Relaxed structures from a DFT study of the recoil ejection of Cl from the surface of initially bare Ge(100), with buckled dimers (p(2×2)), then modified (added HCl: 1.6 per nm²)

They can include metastable forms, forms that only their symmetry keeps from distorting, and reference structures, such as a clean host or a free molecule. Many lattices were held, and may come from another functional. Learned potentials proposed many of the starting structures, and made any amorphous part.

A slab (2 Cl, 56 Ge and 18 H atoms), relaxed in r2SCAN with the first 32 atoms held:
76
Lattice="11.3135 0 0 0 11.3135 0 0 0 25.2" pbc="T T F"
H 3.683 0.842 2.007
H 9.322 0.855 2
H 4.815 1.974 2.007
H 10.459 1.992 2
H 0.855 3.665 2
H 6.498 3.683 2.007
H 1.992 4.802 2
H 7.63 4.815 2.007
H 3.665 6.511 2
H 9.34 6.498 2.007
H 4.802 7.649 2
H 10.472 7.63 2.007
H 0.842 9.34 2.007
H 6.511 9.322 2
H 1.974 10.472 2.007
H 7.649 10.459 2
Ge 2.828 0 2.938
Ge 8.485 0 2.938
Ge 0 2.828 2.938
Ge 5.657 2.828 2.938
Ge 2.828 5.657 2.938
Ge 8.485 5.657 2.938
Ge 0 8.485 2.938
Ge 5.657 8.485 2.938
Ge 1.414 1.414 4.353
Ge 7.071 1.414 4.353
Ge 4.243 4.243 4.353
Ge 9.899 4.243 4.353
Ge 1.414 7.071 4.353
Ge 7.071 7.071 4.353
Ge 4.243 9.899 4.353
Ge 9.899 9.899 4.353
Ge 11.301 0.008 5.761
Ge 8.514 2.797 5.756
Ge 2.8 2.86 5.756
Ge 0.013 5.649 5.761
Ge 5.638 5.677 5.762
Ge 2.866 8.447 5.762
Ge 8.447 8.523 5.762
Ge 5.676 11.293 5.762
Ge 4.235 1.423 7.08
Ge 7.078 4.233 7.08
Ge 9.881 7.086 7.091
Ge 1.432 9.884 7.091
Ge 9.896 1.392 7.247
Ge 1.417 4.264 7.247
Ge 4.265 7.072 7.273
Ge 7.049 9.898 7.272
Ge 5.657 2.828 8.45
Ge 8.455 5.685 8.462
Ge 0 8.485 8.497
Ge 2.859 11.284 8.463
Ge 0 2.828 8.672
Ge 2.822 5.669 8.725
Ge 8.491 11.301 8.725
Ge 5.657 8.485 8.764
Ge 1.468 1.349 10.006
Ge 6.984 1.469 10.004
Ge 4.33 4.187 10.004
Ge 9.846 4.307 10.005
Ge 7.217 7.06 10.073
Ge 1.467 7.233 10.106
Ge 9.846 9.737 10.105
Ge 4.097 9.91 10.073
Ge 10.623 6.434 10.904
Ge 0.691 10.535 10.904
Ge 3.4 2.265 11.224
Ge 7.914 3.39 11.223
Ge 5.148 0.465 11.275
Ge 6.166 5.191 11.276
Ge 8.863 8.056 11.716
Ge 2.45 8.915 11.716
H 5.503 0.182 12.748
H 5.811 5.475 12.749
Cl 2.818 2.832 13.26
Cl 8.498 2.821 13.258

A slab (2 Cl, 56 Ge and 18 H atoms), relaxed in PBEsol with the first 32 atoms held:
76
Lattice="11.3135 0 0 0 11.3135 0 0 0 25.3" pbc="T T F"
H 3.683 0.842 2.007
H 9.322 0.855 2
H 4.815 1.974 2.007
H 10.459 1.992 2
H 0.855 3.665 2
H 6.498 3.683 2.007
H 1.992 4.802 2
H 7.63 4.815 2.007
H 3.665 6.511 2
H 9.34 6.498 2.007
H 4.802 7.649 2
H 10.472 7.63 2.007
H 0.842 9.34 2.007
H 6.511 9.322 2
H 1.974 10.472 2.007
H 7.649 10.459 2
Ge 2.828 0 2.938
Ge 8.485 0 2.938
Ge 0 2.828 2.938
Ge 5.657 2.828 2.938
Ge 2.828 5.657 2.938
Ge 8.485 5.657 2.938
Ge 0 8.485 2.938
Ge 5.657 8.485 2.938
Ge 1.414 1.414 4.353
Ge 7.071 1.414 4.353
Ge 4.243 4.243 4.353
Ge 9.899 4.243 4.353
Ge 1.414 7.071 4.353
Ge 7.071 7.071 4.353
Ge 4.243 9.899 4.353
Ge 9.899 9.899 4.353
Ge 11.303 0.006 5.772
Ge 8.511 2.798 5.771
Ge 2.803 2.859 5.771
Ge 0.011 5.651 5.772
Ge 5.639 5.676 5.772
Ge 2.867 8.446 5.776
Ge 8.447 8.524 5.776
Ge 5.675 11.294 5.772
Ge 4.238 1.422 7.11
Ge 7.075 4.235 7.11
Ge 9.88 7.085 7.121
Ge 1.433 9.886 7.121
Ge 9.9 1.392 7.265
Ge 1.414 4.265 7.265
Ge 4.269 7.071 7.292
Ge 7.045 9.899 7.291
Ge 5.657 2.828 8.493
Ge 8.458 5.68 8.504
Ge 0 8.485 8.541
Ge 2.856 11.29 8.505
Ge 0 2.828 8.7
Ge 2.82 5.671 8.746
Ge 8.494 11.299 8.745
Ge 5.657 8.485 8.795
Ge 6.992 1.464 10.044
Ge 4.322 4.192 10.045
Ge 1.457 1.349 10.052
Ge 9.856 4.307 10.051
Ge 7.231 7.075 10.112
Ge 1.495 7.251 10.146
Ge 9.819 9.72 10.146
Ge 4.083 9.895 10.112
Ge 10.624 6.464 10.921
Ge 0.69 10.506 10.921
Ge 5.147 0.453 11.308
Ge 3.404 2.257 11.265
Ge 7.91 3.399 11.265
Ge 6.167 5.203 11.309
Ge 8.857 8.055 11.785
Ge 2.457 8.915 11.785
H 5.502 0.176 12.801
H 5.812 5.48 12.801
Cl 2.831 2.815 13.315
Cl 8.484 2.84 13.315

A slab (2 Cl, 56 Ge and 18 H atoms), relaxed in RPBE with the first 32 atoms held:
76
Lattice="11.3135 0 0 0 11.3135 0 0 0 25.3" pbc="T T F"
H 3.683 0.842 2.007
H 9.322 0.855 2
H 4.815 1.974 2.007
H 10.459 1.992 2
H 0.855 3.665 2
H 6.498 3.683 2.007
H 1.992 4.802 2
H 7.63 4.815 2.007
H 3.665 6.511 2
H 9.34 6.498 2.007
H 4.802 7.649 2
H 10.472 7.63 2.007
H 0.842 9.34 2.007
H 6.511 9.322 2
H 1.974 10.472 2.007
H 7.649 10.459 2
Ge 2.828 0 2.938
Ge 8.485 0 2.938
Ge 0 2.828 2.938
Ge 5.657 2.828 2.938
Ge 2.828 5.657 2.938
Ge 8.485 5.657 2.938
Ge 0 8.485 2.938
Ge 5.657 8.485 2.938
Ge 1.414 1.414 4.353
Ge 7.071 1.414 4.353
Ge 4.243 4.243 4.353
Ge 9.899 4.243 4.353
Ge 1.414 7.071 4.353
Ge 7.071 7.071 4.353
Ge 4.243 9.899 4.353
Ge 9.899 9.899 4.353
Ge 11.302 0.007 5.83
Ge 8.507 2.804 5.825
Ge 2.807 2.852 5.825
Ge 0.012 5.65 5.831
Ge 5.639 5.676 5.828
Ge 2.86 8.452 5.832
Ge 8.454 8.518 5.832
Ge 5.675 11.294 5.828
Ge 4.235 1.415 7.229
Ge 7.078 4.242 7.229
Ge 9.888 7.084 7.241
Ge 1.425 9.886 7.241
Ge 9.895 1.397 7.368
Ge 1.419 4.26 7.368
Ge 4.266 7.075 7.395
Ge 7.048 9.894 7.395
Ge 5.657 2.828 8.663
Ge 8.463 5.686 8.681
Ge 0 8.485 8.722
Ge 2.851 11.284 8.681
Ge 0 2.828 8.851
Ge 2.816 5.672 8.902
Ge 8.497 11.298 8.902
Ge 5.657 8.485 8.957
Ge 1.453 1.351 10.263
Ge 6.995 1.464 10.26
Ge 4.318 4.193 10.26
Ge 9.861 4.306 10.263
Ge 7.232 7.082 10.338
Ge 4.082 9.887 10.338
Ge 1.495 7.244 10.367
Ge 9.819 9.726 10.367
Ge 10.615 6.465 11.208
Ge 0.699 10.505 11.208
Ge 5.164 0.439 11.586
Ge 3.387 2.269 11.551
Ge 7.927 3.388 11.551
Ge 6.15 5.218 11.586
Ge 8.815 8.105 12.082
Ge 2.499 8.865 12.082
H 5.567 0.114 13.064
H 5.747 5.542 13.064
Cl 8.57 2.776 13.602
Cl 2.743 2.88 13.602
